Simulation summary

Calculations on a trigonal Ta2C (10-10) contact on cubic BAs (110) with r2SCAN+rVV10 with HSE06 band edges (remark: this method failed a lab check: a barrier's change between two metals on one substrate) yield an n-type SBH of 1.13 eV and a p-type SBH of 0.63 eV.